Calculated properties

r2SCAN+rVV10 gives the reaction O-H* + O-W(NtBu)2(NMe2)* → (O)2W(NtBu)2* + HNMe2 (later ligand exchange; following O-H* + W(NtBu)2(NMe2)2 → O-W(NtBu)2(NMe2)* + HNMe2; the grafted W is bonded to one O and two OH of the surface) on hydroxylated α-Al2O3(0001) slab carrying 15.3 bridging OH groups per square nanometre (simulation cell of area 1.37 nm²) (remark: charges from the smooth valence density) a net charge on the reacting O atom from Bader analysis of the transition state of -1.51 e, a net charge on the reacting H atom from Bader analysis of the transition state of 0.57 e, a net charge on the reacting W atom from Bader analysis of the transition state of 2.61 e and a net charge on the reacting N atom from Bader analysis of the transition state of -1.20 e. r2SCAN+rVV10 predicts that the etch step *ZnF + HF(g) → *ZnF-F + H (on 1 O), where F is shared with Zn and Zn (HF splitting its H-F bond) on fluorinated wurtzite ZnO(0001) (5.6 bridging F nm⁻²) (site Zn initially bonded to O (1.93 Å), O (1.93 Å), O (1.94 Å) and F (2.07 Å), 1.08 nm² cell) (remark: the polar slab has an unscreened field; charges from the smooth valence density) has an AIM atomic charge of the reacting O at the TS geometry of -1.29 e, an AIM atomic charge of the reacting Zn at the TS geometry of 1.31 e, an AIM atomic charge of the reacting F at the TS geometry of -0.76 e and an AIM atomic charge of the reacting H at the TS geometry of 0.65 e.